formula  space group  system  theory  remark  result
Si3N4/Al0.25Ga0.75N structure with polar interfaces  -  N atom (bonded to 1 Al at 1.82 Å and 2 Ga at 1.85 to 1.87 Å; 3.6 Å from the defect's centre; 0.9 Å into the Al0.25Ga0.75N from the interface at the N face (000-1) of Al0.25Ga0.75N) at an N vacancy (charge +1; 2.3 Å into the amorphous Si3N4 from the interface at the N face (000-1) of Al0.25Ga0.75N) in a stack  HSE06 ΔSCF  atoms' shifts narrowly missed their lab check; one small model of the interface; includes a wider rearrangement of the stack; a bond of the stack has broken; a lower structure may be missing  ΔE_B(N 1s) relative to the same atom in the defect-free system -2.29 eV
bare, unpassivated (0001) surface of the α polymorph of Al2O3  -  Se atom (bonded to 2 H, and to Al of the surface) of intact adsorbed H2Se, adsorbed at a surface density of 0.73 × 10¹⁴ per cm²  r2SCAN+rVV10  at best metastable, as a reacted form is lower  smallest bonded Se–H distance 1.47 Å; longest Se–H bond 1.50 Å; bond length between adsorbate Se and surface Al 2.56 Å; height z (z = 0 at the top heavy atom of the adsorbate-free surface) 2.6 Å
a-In–Ga–Zn–O with cation ratio In:Ga:Zn = 10:1:1  -  In atom (bonded to 5 O and 1 H; to 6 O without the defect; 2.17 Å from the defect) at an O vacancy holding two H (charge 0; as two H on metals; the missing O was bonded to 3 In and 1 Ga; nearest metals Ga at 1.8 Å, In at 2.3 Å, In at 2.4 Å, In at 2.5 Å and In at 3.6 Å)  r²SCAN  such values missed their lab check, which had only other elements; a learned potential made the glass; includes a lasting rearrangement of the glass  C_Q(¹¹⁵In) -178 MHz; quadrupolar asymmetry parameter η_Q 0.86
the reaction Hf(N(CH3)2)4(NH2)* → Hf(N(CH3)2)3(NH2)* + N(CH3)2* on Hf/N-terminated HfN(100)  -  -  harmonic transition-state theory on optB88-vdW//rev-vdW-DF2  the same calculation in rev-vdW-DF2 missed its lab check on barriers  log10 k_fwd (s⁻¹) at 200 °C 6.7; log10 k_fwd (s⁻¹) at 300 °C 7.9; log10 k_fwd (s⁻¹) at 400 °C 8.7; common logarithm of the rate constant of the back reaction in s⁻¹ per site, at 300 °C and unit coverages 1.5
baddeleyite (ZrO2)  -  nearest-neighbor Y_Zr–Cl_O pair, charge -1, spin 1/2, on the O site with 3 Zr at a mean 2.09 Å, about C1 symmetry, nucleus: O with 4 Zr at 2.12 to 2.34 Å, 2.12 Å from the atom with the most spin  HSE  -  smallest-magnitude principal value of the ¹⁷O hyperfine tensor 6.85 MHz; ¹⁷O principal hyperfine coupling constant (middle by magnitude) 9.90 MHz; ¹⁷O A-tensor eigenvalue of largest magnitude -10.6 MHz; A_iso^core(¹⁷O) 2.58 MHz
indium zinc oxide (amorphous, 1 In per 2 Zn)  -  Zn atom (bonded to 4 O; 3.00 Å from the defect) at an O vacancy with two H 4.1 and 4.2 Å away (charge 0; as two H on metals; the missing O was bonded to 4 In; the metals nearest to the vacant site are In at 2.3 Å, In at 2.6 Å, In at 2.6 Å, In at 2.8 Å and Zn at 3.0 Å)  HSE06 on r2SCAN geometries  such values missed their lab check; a learned potential made the glass  ⁶⁷Zn NQCC (C_Q) 17.5 MHz
O DB (two Al backbonds) + H near the a-Al2O3/ML-MoS2 interface  -  1.3 Å from interface 1 on the amorphous Al2O3 side  HISS  one site in one model; the defect moves or rebonds away from this site; a lower structure may be missing; not checked against measurements  energy of the passivation reaction with H2 molecules as the atom reservoir, Fermi level at the mid-gap of monolayer MoS2, exothermic < 0 -2.30 eV
the reaction MoH2(EtCp)2* + O* → MoH2(cyclo[C(CHCH3)CHCHCHCH])(EtCp)* + OH* on Mo(110) precovered with 9.1 O per nm²  -  1.75 nm² cell  rev-vdW-DF2  this method missed its lab check on clean surfaces' barriers; an adsorbate's ring lies on the surface, and has nearly left its metal; a lower minimum lies just before the saddle  transition-state energy relative to the separately adsorbed reactants 1.26 eV
reaction NiCp2(g) + 5 AlH3(N(CH3)3)(g) → NiAl3(s) + 2 AlCp(g) + 5 N(CH3)3(g) + 15/2 H2(g)  -  -  rev-vdW-DF2  this method missed its lab check, putting depositions too far uphill  ΔE_el for the reaction -1.04 eV; ΔG_rxn (200 °C, each gas at 1 bar) -6.28 eV; ΔG_rxn (300 °C, each gas at 1 bar) -7.29 eV; ΔG_rxn (400 °C, each gas at 1 bar) -8.31 eV
Si-Si bond oxidation of SiH3-SiH3 (silicon cluster model) by HO2⁻ in aqueous solution  -  no further explicit waters, etchant at 1 mol/L, an alternative to the lowest path found, multistep oxidation  r2SCAN-D4/SMD//B3LYP-D4  this method missed its lab check; with so few waters the barrier may be far off  ΔG‡ at 25 °C (maximum rise in G from the reactants or any prior minimum) 28.4 kJ mol⁻¹
C on an outer site of N in free-standing monolayer MoSi2N4  -  -  r2SCAN+rVV10+SOC  a shallow level, mostly set by the cell's size; depends on the cell's size; such values missed their lab check  (0/-) acceptor level above the valence band 0.39 eV; (0/-) acceptor level below the conduction band 1.51 eV; ε(0/-1) vs. vacuum -5.08 eV
β-Si3N4(0001) with 6.0 NH2 and 6.0 NH per nm²  -  band of the scissor of NH2 bonded to Si (mixed with the scissor of NH2 bonded to Hf; 3 modes per cell) at the reacting site before the step N-H* + N-Hf(NH2)3* → (N)2Hf(NH2)2* + NH3 (earlier: HfCl4 binds at N-H and loses Cl as HCl, then NH3 replaces the grafted group's Cl with NH2, releasing HCl (three times)), 1.5 nm² cell  r2SCAN+rVV10  such values missed their lab check in r2SCAN+rVV10  harmonic frequency ω of the band's lowest-frequency mode 1555 cm-1; highest harmonic normal-mode frequency within the band 1586 cm-1
4H-SiC  P6_3mc, hexagonal  nearest-neighbor Cl_C–B_Si pair, ground-state structure at each charge state q  HSE  not checked against measurements  charge-state +2 relaxation volume, Fermi level pinned to the valence band edge 3.4 Å3; relaxation volume (charge state +2, electron reservoir at the CBM) 4.1 Å3; linear strain dependence of the formation energy under in-plane biaxial tension on (001), defect charge +2, Fermi level pinned at the valence band edge -183 meV/%; strain derivative of the defect formation energy for uniaxial stress along [100] (tensile strain positive), charge state +2, E_F at the VBM, minimum over defect orientations -93 meV/%; maximum strain derivative of the defect formation energy over orientations, uniaxial tension along [100], charge state +2, Fermi level at the VBM -31 meV/%
intermediate in the aqueous oxidation of the Si-Ge bond of SiH2(GeH3)-GeH3 (a cluster model of SiGe) by HO2⁻  -  6 further explicit waters, etchant at 1 mol/L, multistep oxidation; at this point: adduct  B3LYP-D4/C-PCM  -  internuclear distance of the scissile Si–Ge bond to the leaving group 2.545 Å; internuclear separation R(Si–O) of the new bond 1.898 Å; entering group–reaction centre–leaving group bond angle 172 degrees
Cu-doped ZnSe (F-43m, 6.25% of Zn sites substituted, 1.4×10²¹ cm⁻³)  -  neutral dopants arranged periodically, fixed undoped r2SCAN cell, without spin-orbit interaction  LAK on r2SCAN geometries  not checked against measurements; its carriers are neither clearly free nor bound; the valence band edge is ill-defined  energy shift on doping of the lowest component of the split valence band maximum in the minority-spin channel -0.411 eV; spectral weight of the lowest VBM-derived level (minority spin) 27 %; shift of the second-lowest minority-spin VBM-derived level upon doping 0.378 eV; host VBM character of the second-lowest VBM-derived minority-spin level 70 %
a-In–Ga–Zn–O with cation ratio In:Ga:Zn = 5:1:6  -  O atom (bonded to 2 In and 1 Zn; to 2 In and 2 Zn without the defect; 2.78 Å from the defect) at interstitial H (charge -1; as a hydroxyl; nearest metals Ga at 2.4 Å, In at 2.5 Å, Ga at 2.5 Å, Zn at 2.6 Å and Zn at 2.6 Å)  r²SCAN  such values missed their lab check; a learned potential made the glass; it may ionize in a larger cell; metals trap two of the electrons, and in HSE06 such forms are almost never as stable as charge +1; includes a lasting rearrangement of the glass  ¹⁷O NMR quadrupolar coupling parameter C_Q 4.91 MHz; quadrupolar asymmetry parameter η_Q 0.87
antipolar Pbca-HfO2 with 6.25% of the host cations replaced by tin  -  lattice-matched to the polar phase's (001) plane under 0% biaxial strain, own minimum-energy orientation, cation disorder from a single Hf30Sn2O64 SQS  HSE06 on r2SCAN+rVV10 geometries  not checked against measurements  calculated bandgap (counting any defect levels) 5.7 eV
hexagonal La2O3  P-3m1, trigonal  nearest-neighbor Zr_La–F_O pair, ground-state structure at each charge state q  HSE  the supercell may bias an open shell's anisotropy; a charge isn't stable at this strain; not checked against measurements  ε(+2/+1) − E_VBM at +2% biaxial (001) strain 4.491 eV
reaction Ru(CH2CHCHCH2)(PhEt)* → Ru(CH2CHCHCH)(PhEt)* + H* on Ru(10-15) precovered with 5.9 CO per nm²  -  1.69 nm² cell, PhEt: ethylbenzene  harmonic transition-state theory on r2SCAN+rVV10//rev-vdW-DF2  the same calculation in rev-vdW-DF2 missed its lab check on clean surfaces' barriers; any barrier to entering the layer is left out; may be too fast, as any rise to the separated fragments isn't counted  log10 of the reactive sticking probability at 300 °C, assuming no blocking by the layer 0.0
reaction Ti(N(CH3)2)3(Cp)* → Ti(N(CH3)2)2(Cp)* + N(CH3)2* on Si-terminated C54-TiSi2(111) precovered with 2.8 (Cp) per nm²  -  periodic surface cell of 1.82 square nanometres  harmonic transition-state theory on RPBE//rev-vdW-DF2  may be too fast, as any rise to the separated fragments isn't counted  log10 of the reactive sticking probability at 300 °C, assuming no blocking by the layer -30.7
Si₂Ge-back-bonded Ge dangling bond near the interface of SiO2 with strain-free Si0.25Ge0.75(001)  -  0.9 Å into the Si0.25Ge0.75 from interface 1, total charge 0, reaction: Ge• + HF → Ge-F + H  r²SCAN  one path at one site in one model; the released atom ends up bonded, not free; an end point may not be fully relaxed; the products have a lower arrangement; not checked against measurements  reverse reaction barrier 0.95 eV; energy of the final state relative to the initial state 0.24 eV
gas-phase reaction Mo(MeCp)(CO)2(NO) + SiH(OSiH3)3 → MoH(CO)2(NO) + Si(OSiH3)3(cyclo[C(CH3)CHCHCHCH])  -  second reactant: a molecular model of a hydride; surface modeled: silica  r2SCAN-D4//ωB97X-D3(BJ)  not checked against measurements  ΔH_rxn at 298 K 291.5 kJ mol⁻¹
diffusion of Ru along the Rh(111)–β-Si3N4(0001) coincidence boundary  -  25:3 lattice match, 30° rotation, strains of 2% and 2% in Si3N4  r²SCAN  this method missed its lab check; an idealized interface  energy of substitutional Ru above the most favourable Ru configuration there 0.00 eV; energy of the Ru_Rh–v_Rh pair above the most favourable Ru configuration there 0.73 eV; interstitial or interstitialcy Ru defect energy, with the most stable Ru state there as zero 1.38 eV
SiH2Cl adsorbed on Si-terminated NbSi2(10-12) precovered with 13.7 Si per nm²  -  1.53 nm² cell  r2SCAN+rVV10//rev-vdW-DF2  the same calculation in rev-vdW-DF2 missed its lab check on clean surfaces; the surface itself rearranges; the layer has a lower arrangement that the search missed  formation energy referenced to gas-phase SiH4, HCl and H2 -1.72 eV; adsorption energy penalty vs. the clean surface (positive = weaker binding) 0.13 eV